First-principles data

Ba3SrPt3(0001) (space group R-3, #148), 12.0 Å thick layer
functional: SG4
E_vac − E_F: 1.9 eV

ZrPd2Zn2, film, in (100) orientation,, thickness t ≈ 11 Å (ordered-cell indices)
functional: PBEsol
E_vac − E_F: 4.6 eV

CaYIr(110) (space group F-43m, #216), 21.4 Å thick layer
functional: TASK
remark: doubtful
E_vac − E_F: 2.4 eV

Sc3CuAl2, film, in (101) orientation,, slab thickness ca. 12 Å, Miller indices {310} in the underlying cubic lattice, In substitution at the outermost Al positions
functional: HSE06
E_vac − E_F: 3.6 eV

ZrRh3Zn2(10-10) (space group P-3m1, #164), 3.8 Å thick layer
functional: HSE03
E_vac − E_F: 4.0 eV

VPd5(010) (space group Cmmm, #65), 5.7 Å thick layer
functional: r2SCAN+rVV10
E_vac − E_F: 4.8 eV

IrRhNi2Al4, film, in (11-20) orientation,, slab thickness ca. 8 Å, Miller indices {110} in the underlying cubic lattice, Ga substitution at the outermost Al positions
functional: HSE06
E_vac − E_F: 4.9 eV

Sc3Se (space group Cmcm), (001) surface, 12.7 Å film
functional: PBEsol
E_vac − E_F: 3.3 eV

Sr5AgZn4(101) (space group P4/mmm, #123), 11.2 Å thick layer
functional: HISS
E_vac − E_F: 3.0 eV

Y6Ga2Al(10-10) (space group P-62m, #189), 6.7 Å thick layer
functional: LDA
E_vac − E_F: 3.1 eV

W5Mo3(110) (space group P4/mmm, #123), 11.1 Å thick layer
functional: r2SCAN+SOC
E_vac − E_F: 4.7 eV

TiAl8(100) (space group I4/mmm, #139), 8.6 Å thick layer
functional: PBEsol
E_vac − E_F: 4.2 eV

La6Al7(10-11) (space group R-3m, #166), 5.0 Å thick layer
functional: PBEsol
E_vac − E_F: 2.8 eV

WTi2VC4 (space group C2/m), (010) surface, 4.5 Å film
functional: r2SCAN
E_vac − E_F: 4.3 eV

Mg2Pd2In3(110) (space group C2/m, #12), 7.8 Å thick layer
functional: SCAN+rVV10
remark: doubtful: the cells may differ in a second way, such as a distortion that only some of them made, so their differences needn't come from the stated change
E_vac − E_F: 3.9 eV

HfCrAl4(001) (space group Pmma, #51), 19.7 Å thick layer
functional: PBEsol
E_vac − E_F: 4.3 eV

V3Mo3Sb2 (space group R32), (10-10) surface, 6.1 Å film
functional: HSE06
E_vac − E_F: 4.1 eV

Ti2Al (space group P-62m), (10-10) surface, 17.3 Å film
functional: r2SCAN+D3(BJ)-ATM
E_vac − E_F: 3.4 eV

TiVRhGa(110) (space group F-43m, #216), 10.8 Å thick layer
functional: PBEsol
E_vac − E_F: 4.5 eV

cobalt phosphosulfide (CoPS) (space group P2_1/c, #14), (010)-oriented surface, 8.0 Å thick layer
functional: LDA
E_vac − E_F: 5.0 eV

Sc5GeS5, film, in (100) orientation,, thickness ≈ 11 Å, indices referred to the ordered cell, Y substituted for the outermost Sc
functional: r2SCAN-L
E_vac − E_F: 3.1 eV

V8Sn, film, in (101) orientation,, slab thickness ca. 12 Å, Miller indices {310} in the underlying cubic lattice, Pb substitution at the outermost Sn positions
functional: r2SCAN
E_vac − E_F: 3.7 eV

La2PdGa10, film, in (101) orientation,, thickness t ≈ 13 Å (ordered-cell indices)
functional: PBEsol
E_vac − E_F: 4.2 eV

MgPd3Au3(0001) (space group P6_3/m, #176), 9.3 Å thick layer
functional: r2SCAN
remark: doubtful
E_vac − E_F: 5.0 eV

Ti3Ag(100) (space group P4/nmm, #129), 8.6 Å thick layer
functional: SCAN+rVV10
E_vac − E_F: 3.6 eV

BaPt4Si4(001) (space group I4/m, #87), 9.2 Å thick layer
functional: r2SCAN+SOC
E_vac − E_F: 4.1 eV

USbS(100) (space group P4/nmm, #129), 6.0 Å thick layer
functional: LDA
E_vac − E_F: 4.1 eV

Zr2TiPdTe8 (space group Pm), sheet, 1 layer
functional: optB88-vdW
E_vac − E_F: 4.8 eV

Sc2ZnGa (space group Fm-3m), (110) surface, 7.0 Å film
functional: HSE06
E_vac − E_F: 4.1 eV

NpCu2Ge2(100) (space group I4/mmm, #139), 6.0 Å thick layer
functional: LDA
E_vac − E_F: 4.3 eV

V2MoSe6 (space group C2/m, #12), nanosheet, 1-layer-thick film
functional: r2SCAN+D3(BJ)
E_vac − E_F: 5.3 eV

Zr4ZnGaC2(11-20) (space group P-6m2, #187), 8.2 Å thick layer
functional: LDA
E_vac − E_F: 3.2 eV